First-principles data

With r2SCAN+rVV10, we obtain for TlInAl₂Br₈ (No. 148) a zz component of the Al electric-field-gradient tensor in its principal axis system of -0.41 ×10²¹ V/m², a (Vxx − Vyy)/Vzz at the Al site of 0.00, a magnitude of CQ(Al) of 1.47 MHz and a highest Al NQR frequency of 0.441 MHz.

Calculations on Li₂BaPtCl₈ (No. 2) with r2SCAN+rVV10 yield a mean atomic volume of 24 Å^3/atom.

Calculations on Sc₂NiPt₂Cu (No. 72) with DFT-r2SCAN yield an average interband ε₂ between 800 and 2500 nm of 43.

Calculations on MnGe₃I₈ (No. 166) with r2SCAN+U+rVV10 yield a distance to the convex hull of 3 meV per atom, a volumetric mass density of 5.04 g/cc and a formation energy per atom including spin-orbit coupling of -0.426 eV atom⁻¹.

With DFT-r2SCAN, we obtain for Sr₂AgSn₃ (No. 25) a formation enthalpy of -0.6 eV atom⁻¹.

Calculations on C₆H₇AuN₄ (No. 2) with r2SCAN+rVV10 shifted to the HSE06 gap yield a static refractive index n(0) of 1.77, a high-frequency dielectric constant of 3.12, a refractive index n (λ = 589 nm) of 1.81, an optical birefringence (λ → ∞) of 0.350, an optical anisotropy Δn (589 nm) of 0.374 and a νd of 28.

With r2SCAN shifted to the HSE06 gap, we obtain for Rb₃Ho₂ErO₆ (No. 12) an index of refraction at 589 nm for light polarized perpendicular to the ab-plane of 1.81, a RI at 589 nm (along a) of 1.87 and a refractive index at 589 nm for light polarized along b of 1.87.

With DFT-r2SCAN, we obtain for ZrFeAl₂ (No. 11) a N(EF) of 0.33 per eV per atom.

With DFT-r2SCAN, we obtain for Y2HfAs3 (I4/mmm) a real part ε1 of the complex permittivity for 633 nm light of 7.4 and an imaginary relative permittivity (2nk) at 633 nm of 8.1.

With r2SCAN+U+rVV10 shifted to the HSE06 gap, we obtain for HgFeBrF₄ (No. 12) a lowest photon energy with direct absorption coefficient α_dir ≥ 1 μm⁻¹ of 3.10 eV, a calculated blueshift of the absorption onset from the bandgap of 0.04 eV, a lowest photon energy with direct absorption coefficient α_dir ≥ 10 μm⁻¹ of 4.35 eV, a direct absorption coefficient at 589 nm of 0.00 per μm and a photovoltaic efficiency limit of a 0.5 μm film from direct optical transitions of 3.0 %.

Calculations on Sr2MgZn4Ge3 (P-4m2) with DFT-r2SCAN yield a real part ε1 of the complex permittivity for 633 nm light of 6.0 and an imaginary relative permittivity (2nk) at 633 nm of 23.

With r2SCAN+U, we obtain for Y₂TiVO₆ (No. 14) a formation enthalpy of -3.5 eV atom⁻¹.